Calculated properties

At the HSEsol level, a Ge atom occupying an Al lattice site (next to 6 Al, 1 Co, 1 Cu and 4 W) in Al10 Co1 Cu1 W4 in Pmmm, No. 47 (10% Ge substitution) shows an electronic density of states near the Fermi level (within about 0.4 eV) of 0.199 states/eV per atom, a degree of spin polarisation around E_F of -9.28 %, a net spin magnetization integrated over the cell of 1.896 μ_B and a largest single-site spin moment (m_max) of 1.870 μ_B.

According to hybrid DFT (HSE06), the (10-10) surface plane of Ag5 Al1 in P-62m, No. 189 (4.3 Å thin film) (remark: doubtful) has a work function of 4.14 eV.

According to PET-OMat-S (machine-learned potential), a P atom occupying a Se lattice site (6-fold site) in Nb3 Se4 in P63/m, No. 176 (1 out of 24) has a substitutional energy of -0.09 eV.

According to hybrid DFT (HSE06), Cr1 Cs2 F6 Rb1 in Fm-3m, No. 225 (remark: doubtful: the cell and its end members may not have kept one structure) has an energy relative to the composition-weighted average of Rb3CrF6 and Cs3CrF6 in their Fm-3m forms of -28.22 meV atom⁻¹.

According to hybrid DFT (HSE06), the (10-10) surface plane of Ir1 La2 in P-3m1, No. 164 (3.6 Å thin film) (remark: doubtful: it includes the strain energy of another functional's geometry) has a surface energy of 0.98 J/m².

At the r²SCAN+SOC level, the (110) surface plane of Mg1 Pd2 Sb1 in Fm-3m, No. 225 (4.6 Å thin film) shows a work function of 4.09 eV.

According to DFT (r2SCAN), a (111)-oriented film of CmPd3 (~7 Å thick) (remark: not the ground state) has a work function of 3.98 eV.

At the DFT-PBEsol level, Ag1 S1 Se1 Y1 in R-3m, No. 166 shows a volume per atom of 22.3 Å³ per atom.

At the PET-OMat-S (machine-learned potential) level, the (100) surface plane of Ag5 Pd1 in Cmmm, No. 65 (6.1 Å thin film) shows a surface energy of 0.91 J/m².

According to HISS, a neutral Sr-on-La antisite (next to 1 La, 12 Rh and 3 Sr) in SrLa3Rh8 in R3m (36-atom cell) has an electronic density of states near the Fermi level (within about 0.4 eV) of 0.446 states/eV per atom.

At the DFT (r2SCAN) level, a Lu atom occupying a Sn lattice site in Ir1 Sn1 in P-3m1, No. 164 (1 out of 18) shows an electronic density of states near the Fermi level (within about 0.4 eV) of 0.397 states/eV per atom.

According to r²SCAN+rVV10, Pb substituting for Sn (site 1 of 2) in HfZrSn2Se8 in P3m1 (1 in 6) has a substitutional energy of 1.05 eV.